Calculated properties

We ran RPBE//r²SCAN+rVV10 on the reaction Ru(EtCp)2 → C14H17Ru* + H* (dissociative adsorption) on (2×2)-O/Ru(0001) with 1/4 ML of O at hcp sites (1.01 nm² cell) (remark: not checked against measurements) and found that its ΔE_ads before reaction (negative if bound) is 0.53 eV, its E_rxn (product vs. separated reactants) is 1.52 eV and its E_rxn at the most stable site found (product vs. separated reactants) is 1.74 eV.

We ran B3LYP-D4/C-PCM with no outer waters on Ba(NO3)(H2O)8⁺ (aq) (distorted capped square antiprismatic, singlet, ligand bound by 1 O; ligand, in any protonation state: nitrate) and found that its highest harmonic frequency is 3851 cm-1.